Calculated properties

[PBE+D4] BiSbSeTe2, isolated sheet (remark: doubtful): ionisation energy = 5.15 eV
[DFT (LDA)] MoS2, sheet, on the lattice of MoSe2: ionisation energy = 5.74 eV
[DFT-r2SCAN] GeSSe, isolated sheet: ionisation energy = 5.92 eV
[DFT-PBE] ordered GaInSe0.5Te2.5, isolated sheet (remark: doubtful): ionisation energy = 4.33 eV